crystal, space group, system, method, remark, surface energy [J/m²]
O'3-sodium nickelate, C2/m, "(100) surface, 7.5 Å film", PBEsol, -, 0.98
Zr2CSn MAX phase, P63/mmc, "(11-20) surface, 8.4 Å film", PBEsol, -, 2.11
In2PBr, Pmn21, "(100) surface, 4.1 Å film", PBEsol, -, 0.14
NiCu2, Fm-3m, "(111) surface, 6.3 Å film", PBEsol, doubtful: it includes the strain energy of another functional's geometry, 0.91
rock-salt BaSe, Fm-3m, "(001) surface, 13.1 Å film", PBE+rVV10L, doubtful: it includes the strain energy of another functional's geometry, 0.38
Sn4Ge3 (tin germanide), C2/m, "(001) surface, 6.2 Å film", PBEsol, doubtful: it includes the strain energy of another functional's geometry, 0.41
RbPb2AsBr2, P-6m2, "(11-20) surface, 8.6 Å film", PBEsol, -, 0.27
intermetallic PbBi, P4/mmm, "(110) surface, 7.5 Å film", PBEsol, doubtful: it includes the strain energy of another functional's geometry, 0.51
intermetallic NbW, P21/m, "(001) surface, 21.2 Å film", PBE, -, 2.75
β-molybdenum disilicide, P6222, "(0001) surface, 11.0 Å film", PBEsol, -, 2.27
intermetallic WMo, Cmmm, "(100) surface, 6.4 Å film", PBE, -, 3.61
intermetallic ZrGa3, I4/mmm, "(100) surface, 5.9 Å film", PBE, -, 1.42
Sc3Al2N5, C2/m, "(100) surface, 17.7 Å film", MACE-MPA-0 (machine-learned potential), -, 2.66
orthorhombic ZnSiN2, Pna21, "(100) surface, 10.5 Å film", PBEsol, -, 2.09
In3N2As, Imm2, "(100) surface, 3.7 Å film", PET-OMAD-S (machine-learned potential), -, 0.65
HfTiTaN3 (hafnium titanium tantalum nitride), P3m1, "(11-20) surface, 9.2 Å film", PET-OMAD-S (machine-learned potential), -, 2.52
cuprite-type silver(I) oxide, -, "(111) surface, 8.0 Å film", LDA, -, 0.74
C54-titanium disilicide, -, "(001) surface, 10.7 Å film", PET-MAD-S 1.6 (machine-learned potential), -, 1.95
TaNb3, Fm-3m, "(110) surface, 9.4 Å film", PBEsol, doubtful: it includes the strain energy of another functional's geometry, 2.38
lead chromate, Cmmm, "(010) surface, 6.7 Å film", MACE-MPA-0 (machine-learned potential), -, 0.50
Nb2Ta2BC, P-3m1, "(10-10) surface, 8.1 Å film", PET-OMAD-S (machine-learned potential), -, 3.13
intermetallic Ni3Al4, C2/m, "(001) surface, 4.5 Å film", PBEsol, -, 1.64
ScAlN2 (scandium aluminum nitride), P3m1, "(11-20) surface, 5.0 Å film", PBEsol, -, 1.72
Co2NiSi6, Immm, "(100) surface, 7.5 Å film", PBE, doubtful: it includes the strain energy of another functional's geometry, 1.54
rock-salt AgCl, Fm-3m, "(001) surface, 11.2 Å film", r2SCAN, doubtful: it includes the strain energy of another functional's geometry, 0.24
Ba2SnPbO6, I4/m, "(100) surface, 5.9 Å film", rVV10, doubtful: it includes the strain energy of another functional's geometry, 1.04
MgZnO2 (magnesium zinc oxide), Pmmn, "(100) surface, 7.6 Å film", PBE, -, 1.76
InGaAl2N4 (indium gallium aluminum nitride), I-4, "(100) surface, 11.4 Å film", PET-OMat-S (machine-learned potential), -, 2.40
intermetallic Pt2Al3, P-3m1, "(10-10) surface, 11.0 Å film", PET-OMat-S (machine-learned potential), -, 1.78
WCr2P3 (tungsten chromium phosphide), P-6m2, "(11-20) surface, 7.8 Å film", PBE, doubtful: it includes the strain energy of another functional's geometry, 2.46
B3N2P, Imm2, "(100) surface, 6.9 Å film", LDA, -, 1.45
titanium monosilicide, Cmmm, "(100) surface, 7.2 Å film", PBE, doubtful: it includes the strain energy of another functional's geometry, 1.43